DFT results

formula & space group & case & method & remark & result \\
\hline
Y2Co12P7 & P-6 & S substituting for P (site 1 of 3), 1 in 14 & r²SCAN & doubtful: the cells may differ in a second way, such as a distortion that only some of them made, so their differences needn't come from the stated change & lattice constant a 8.947 Å; unit-cell parameter c 3.583 Å; lattice volume change on a per-atom basis -0.393 % \\
Cd₄HgSeTe₄ & Imm2 & - & HSE & - & lattice constant a 4.589 Å; cell length b 22.95 Å; unit-cell parameter c 6.465 Å; calculated density 6.045 g/cc; average distance from each atom to its closest neighbor 2.771 Å; average distance d_avg from Cd to the 4 nearest atoms 2.814 Å \\